gaseous PH(tBu), name: (tert-butyl)hydridophosphorus by ωB97M-V without VV10//ωB97X-D3(BJ) → dipole moment 1.35 D